First-principles data

When YInSe$_{3}$ in P2$_{1}$/m, monoclinic is calculated with rev-vdW-DF2, the formation energy is -1.20 eV per atom.
We ran DFT-LDA on ordered Cd$_{0.5}$Hg$_{0.25}$Zn$_{0.25}$Te in P-4m2, tetragonal and found that its formation energy is -0.28 eV per atom.
When ordered Hf$_{0.5}$Zr$_{0.25}$Ti$_{0.25}$SSe in C2/m, monoclinic is calculated with r2SCAN+D3(BJ), the hole mass (harmonic mean over directions) is 0.255 m_e and the highest zone-centre vibration of the computed cell is 319.2 cm⁻¹.
When NbCuCo$_{4}$ in F-43m, cubic is calculated with SOGGA, the density of states within about 0.2 eV of the Fermi level is 1.348 states/eV per atom, the spin polarisation near the Fermi level is -54.22 % and the largest spin moment on one atom is 0.773 μB.